First-principles data

CaNiH3 [R-3m], Mg substituting for Ca, 1 in 7 by revTPSS => density of states within about 0.4 eV of the Fermi level 0.167 states/eV per atom
WSiC2 [R3m], neutral Si antisite on the C site (SiC) (4-fold site), 28-atom cell by r2SCAN => density of states within about 0.4 eV of the Fermi level 0.412 states/eV per atom
TiNbMoSi6 [P2], neutral Ti vacancy, 36-atom cell by PBEsol => density of states within about 0.4 eV of the Fermi level 0.310 states/eV per atom
CuAl2S4, Zn substituting for Al (4-fold site) in a sheet, 1 in 8 by PBEsol => density of states within about 0.4 eV of the Fermi level 0.353 states/eV per atom